Simulation summary

Formula; Case; Functional; Remark; Result
a-In–Ga–Zn–O with cation ratio In:Ga:Zn = 10:1:1; "In atom (bonded to 5 O; 3.62 Å from the defect) at an O vacancy holding one H (charge -1; as H on metal; the missing O was bonded to 2 In and 1 Ga; nearest metals Ga at 2.0 Å, In at 2.7 Å, In at 3.0 Å, In at 3.1 Å and In at 3.4 Å)"; LAK on r2SCAN geometries; "such values missed their lab check, which had only other elements; a learned potential made the glass; it may ionize in a larger cell; metals trap two of the electrons, and in HSE06 such forms are almost never as stable as charge +1; includes a lasting rearrangement of the glass"; C_Q(¹¹⁵In) 156 MHz
reaction SiClCH2CHCH2* → CH2CHCH2* + SiCl* on Ni-terminated δ-Ni2Si(100) (axes b < a < c); -; r2SCAN+rVV10//rev-vdW-DF2; not checked against measurements; energy change of the surface reaction, each species adsorbed on its own 0.29 eV